GaAlTeO6 (space group P42nm) by r2SCAN with the gap of HSE06, with independent particles => highest principal refractive index n<sub>max</sub> (λ → ∞) 1.94, single-oscillator energy E<sub>0</sub> 11.1 eV